First-principles data

optB88-vdW//rev-vdW-DF2 run on CH3(ads) on Ir(111) at a preadsorbed hfac coverage of 1.9 nm⁻², 1.61 nm² cell, hfac: hexafluoroacetylacetonate (remark: the same calculation in rev-vdW-DF2 missed its lab check on clean surfaces; the clean surface's cell may differ in width) finished: change in adsorption energy relative to the clean surface (positive = weaker binding) = 0.10 eV
HSE06 on r2SCAN geometries run on amorphous In-Ga-Zn-O (In:Ga:Zn = 1:3:6), Zn atom (bonded to 4 O; 3.94 Å from the defect) at interstitial H (charge +1; as a hydroxyl; nearest metals Zn at 2.4 Å, Zn at 2.4 Å, Zn at 2.6 Å, Ga at 2.8 Å and Zn at 2.8 Å) (remark: such values missed their lab check; a learned potential made the glass; includes a lasting rearrangement of the glass) finished: C_Q(⁶⁷Zn) = -20.2 MHz
r2SCAN with half a core hole run on amorphous In-Ga oxide (In:Ga = 1:2), mean spectrum of 64 random O atoms, defect-free, 1 eV broadening, energy scale calibrated to ZnO's measured peak (remark: such values missed their lab check; a learned potential made the glass) finished: photon energy at which the O K-edge absorption cross section first reaches 0.25 Mb = 532.20 eV, center of mass of the O K-edge XAS spectrum between 528 and 548 eV = 539.03 eV, energy of the absorption maximum in the single-peaked O K-edge spectrum = 535.0 eV
HSE06 ΔSCF run on nitrided SiO2 on the polar faces of 4H-SiC, O atom (bonded to 2 Si at 1.63 Å with an angle of 122°; 4.3 Å from the defect's centre; 3.1 Å into the amorphous SiO2 from the interface at the Si face (0001) of 4H-SiC) at an O vacancy (charge 0; 5.4 Å into the amorphous SiO2 from the interface at the C face (000-1) of 4H-SiC) in a stack (remark: atoms' shifts narrowly missed their lab check; one small model of the interface) finished: O 1s core-level shift (CLS) referenced to the same atom in the defect-free cell = -0.06 eV
HSE06//r2SCAN+rVV10 run on initially bare anatase TiO2(001), after replacing 5.5 O per nm² by 2 F each, reaction O(surface) + 2 HF(g) → 2 F(surface) + H2O(g), 1.28 nm² cell (remark: not checked against measurements; the starting surface has a lower form) finished: ΔE_r averaged over coverage from 0 to this value = -1.85 eV, mean energy of reaction for raising the coverage from 3.1 per nm² to this value = -1.13 eV
PBEsol on HSE06 geometries run on diamond-cubic Ge, substitutional P dopant adjacent to a Ge vacancy, at the measured lattice, charge -2, spin 1/2, about Cs symmetry, nucleus: Ge with 4 Ge at 2.46 to 2.51 Å, 4.43 Å from the atom with the most spin, mean of 2 alike (remark: probably depends on the cell's size; sensitive to the k-mesh; the isotropic part lacks core polarization) finished: isotropic ⁷³Ge hyperfine constant = -6.30 MHz, ⁷³Ge dipolar hyperfine constant T (A∥ = a_iso + 2T) = -0.84 MHz
DFT-r2SCAN run on amorphous In-Ga-Zn-O (In:Ga:Zn = 3:1:1), O atom (bonded to 3 In and 1 Ga; to 3 In without the defect; 2.66 Å from the defect) at an O vacancy holding two H (charge +2; as one H on metal and a hydroxyl; the missing O was bonded to 2 In and 1 Ga; nearest metals Ga at 1.7 Å, In at 2.3 Å, In at 2.9 Å, In at 3.3 Å and Zn at 3.4 Å) (remark: not checked against measurements; a learned potential made the glass; includes a lasting rearrangement of the glass; without the cell's charged background, about 0.2 eV higher per unit of positive charge; with the core hole its sign may differ) finished: initial-state O 1s core-level shift (CLS) from the mean O binding energy in the defect-free film = 0.57 eV, initial-state contribution to the O 1s binding energy shift, referenced to the same atom with no defect present = 0.76 eV
r2SCAN ΔSCF on r2SCAN+rVV10 geometries run on wurtzite ZnO(10-10) bearing 11.9 F per nm² after fluorination, C atom (in C2H6In; bonded to 3 H and In; C-In 2.15 Å) of reacted InMe3 (split into C2H6In (on F and O) and CH3 (on Zn)), surface coverage 0.75 nm⁻² (remark: not checked against measurements; the surface is metastable, as it has a lower form; other products may be lower) finished: C 1s core-electron binding energy shift (ΔCEBE) from C attached to 3 H and one In in gaseous Me3In = 0.75 eV, initial-state C 1s chemical shift relative to C bonded to 3 H and In in gaseous trimethylindium (InMe3) = 1.97 eV, final-state (screening) part of the C 1s shift relative to C bonded to 3 H and In in gaseous InMe3 = -1.22 eV
r2SCAN+rVV10 run on w-Al0.67Sc0.33N(0001) capacitor (Ir(111) electrodes, shorted, V = 0), 8 cation planes thick, ordered alloy with zigzag chains of the rarer cation, fcc Ir strained to fit the film, abrupt single-domain model, polarized from bottom to top, with one N moved from the film's outermost layer into the electrode at the bottom interface, one per 55 Å², neutral cell, planes counted from the interface that the polarization points away from (remark: not checked against measurements) finished: out-of-plane polar displacement of cations relative to anions in cation layer 7 = 0.53 angstrom, out-of-plane polar displacement of cations relative to anions in cation layer 8 = 0.54 angstrom
r2SCAN+rVV10 run on indium and lutetium co-doped AlN, hexagonal BN-like polymorph with planarity enforced, 4.17% and 4.17% of cation sites respectively, zero stress, one Al44In2Lu2N48 special quasirandom structure (SQS) (remark: not checked against measurements) finished: lattice parameter a = 3.332 angstrom, c = 4.219 angstrom
BEEF-vdW on rev-vdW-DF2 geometries run on bare rutile GeO2(110), ordered monolayer of the phosphonic acid C18H39O3P (R-PO(OH)2 → RPO3H* + H*, R = octadecyl, H* on a surface anion), 2.8 molecules per nm², 1 per cell (remark: this kind of calculation missed its lab check; sensitive to the slab's thickness; such changes were mostly too negative) finished: work function change upon coating (vacuum level shift, no band bending) = -2.33 eV
optB86b-vdW run on monolayer WSe2 on a polar monolayer of CuBiP2Se6, 2×2 on 1×1 cells, the polar layer strained to fit, the polar layer's dipole away from WSe2, which lies on its side without the Cu (remark: not checked against measurements) finished: calculated band gap = 0.55 eV